Calculated properties

wurtzite-type AlN with scandium on 33.3% of the cation sites, filling adjoining basal planes sequentially, stress-free, Al32Sc16N48 cell | r2SCAN+rVV10 | low-frequency dielectric constant for E ⊥ c, clamped cell: 9.71 | c-axis static dielectric constant, strain-clamped: 10.97
the reactant complex of the gas-phase silylation RhCl3 + Si2H6 → Rh(SiH3)Cl2 + SiH3Cl, singlet | ωB97M-V//ωB97X-D3(BJ) (remark: not checked against measurements; a ground state's spin is unsure) | ΔH(298 K) relative to separated reactants: -102.3 kJ mol⁻¹
W in Im$\bar{3}$m, free-standing 2.24 nm thick (110) film, 10 atomic layers, 300 K, current along [1-1-1] | DFT-r2SCAN (remark: not checked against measurements) | width-normalized ballistic conductance at ΔE$_{F}$ = -0.2 eV: 26.1 G₀/nm | width-normalized ballistic conductance at ΔE$_{F}$ = -0.1 eV: 26.5 G₀/nm | width-normalized ballistic conductance at ΔE$_{F}$ = +0.1 eV: 29.1 G₀/nm | width-normalized ballistic conductance at ΔE$_{F}$ = +0.2 eV: 31.6 G₀/nm
In$_{2}$O$_{3}$:Ta (Ia-3, 6.25% of In sites, [Ta] = 1.9×10²¹ cm⁻³), periodic array of neutral dopants, site beside 6 O, at the undoped r2SCAN lattice, site symmetry 2, no spin-orbit coupling | HSE06 on r2SCAN geometries (remark: this method missed its lab check; another form is close in energy, and other methods may prefer it) | computed bandgap shift of the undoped host with the same number of added electrons and a uniform compensating background: -0.370 eV | absorption-edge upshift ΔE (undoped host + jellium, same electron concentration n): 2.156 eV | optical effective mass of the undoped host with the same number of electrons added in a jellium background: 0.656 mₑ | unscreened ω$_{p}$ of the jellium-compensated pristine host at equal electron concentration: 2.83 eV
monoclinic (P21/c) Hf0.5Zr0.5O2 with Cr on 6.25% of the cation sites and compensating vacancies on 1.56% of the O sites, stress-free, one quasi-random Hf15Zr15Cr2O63 cell | DFT-HSE06 | one third of the trace of the static dielectric tensor at fixed strain: 17.8 | lowest principal low-frequency permittivity at constant strain, electronic plus ionic: 15.2 | intermediate principal clamped static permittivity ε^S: 18.3 | highest principal static relative permittivity at constant strain: 19.9
amorphous indium gallium zinc oxide with an atomic ratio of In:Ga:Zn = 4:1:1, In atom (bonded to 6 O; 3.76 Å from the defect) at an O vacancy holding two H (charge 0; as two H on metals; the missing O was bonded to 3 In and 1 Ga; nearest metals In at 2.2 Å, In at 2.2 Å, In at 2.2 Å, Ga at 2.3 Å and In at 3.1 Å) | LAK on r2SCAN geometries (remark: such values missed their lab check, which had only other elements; a learned potential made the glass) | ¹¹⁵In nuclear quadrupole coupling constant (C_Q): 201 MHz
amorphous indium gallium zinc oxide with an atomic ratio of In:Ga:Zn = 1:1:2, O atom (bonded to 2 In and 2 Zn; 3.17 Å from the defect) at an O vacancy (charge 0; the missing O was bonded to 1 In, 1 Ga and 1 Zn; nearest metals Ga at 1.4 Å, In at 1.8 Å, Zn at 2.4 Å, Zn at 3.2 Å and Zn at 3.3 Å) | HSE06 on r2SCAN geometries (remark: such values missed their lab check; a learned potential made the glass) | NQCC C_Q for ¹⁷O: 2.41 MHz
rhombohedral YOF in R-3m, interstitial Mo, in the growth that favours it most, with chemical potentials relative to the elements of 0 eV for Mo | r2SCAN with HSE06 band edges (remark: a lower state may be missing; an unsure finite-size correction; not checked against measurements) | energy of formation for net charge +5 with the electron chemical potential at the VBM: -7.34 eV | energy of formation for net charge +4 with the electron chemical potential at the VBM: -6.45 eV | energy of formation for net charge +3 with the electron chemical potential at the VBM: -4.57 eV
180°-twisted (antiparallel) HfSe$_{2}$ bilayer whose stacking slides from AbC AcB to AbC BaC, under a vertical pressure of 8 GPa, sites lettered from the bottom, anions in capitals | DFT (LDA) (remark: not checked against measurements) | C11 component of the monolayer's 2D stiffness tensor: 75.6 N/m | C12 component of the monolayer's 2D stiffness tensor: 14.1 N/m
Heusler LiIrGa$_{2}$ | LAK (remark: not checked against measurements) | ρ₀λ product (constant mean free path approximation): 8.44 ×10⁻¹⁶ Ω m²
β-Si$_{3}$N$_{4}$(0001) with 6.0 × 10¹⁴ cm⁻² OH and 6.0 × 10¹⁴ cm⁻² NH, reaction O-H* + MoO2Br2 → O-MoOBr2(OH)*, 1.50 nm² cell | r2SCAN+rVV10 (remark: the slab has a lower form) | newly formed H-O bond length in the product: 0.99 Å | newly formed Mo-O bond length in the product: 1.87 Å
all-amorphous HfO$_{2}$-on-InGa$_{3}$Zn$_{2}$O$_{8}$ stack, Ga atom (bonded to 4 O at 1.82 to 1.95 Å; 2.5 Å from the defect's centre; 5.1 Å into the amorphous InGa3Zn2O8 from the interface) at an O vacancy (charge +2; 4.1 Å into the amorphous InGa3Zn2O8 from the interface) in a stack | HSE06 ΔSCF (remark: atoms' shifts narrowly missed their lab check; one small model of the interface; includes a wider rearrangement of the stack; atoms move off their sites) | Ga 2p binding energy shift relative to the average inside the defect-free amorphous InGa$_{3}$Zn$_{2}$O$_{8}$: 0.86 eV